compound, space group, functional, result
CsLuSe2, R-3m, r2SCAN+rVV10, Lu–Se nearest-neighbor distance 2.83 Å; Cs–Se nearest-neighbor distance 3.54 Å
C22H14BrN3, Cc, r2SCAN+rVV10, H–N nearest-neighbor distance 1.01 Å; C–H nearest-neighbor distance 1.08 Å; C–N nearest-neighbor distance 1.16 Å; distance between nearest carbon atoms 1.39 Å; C–Br nearest-neighbor distance 1.90 Å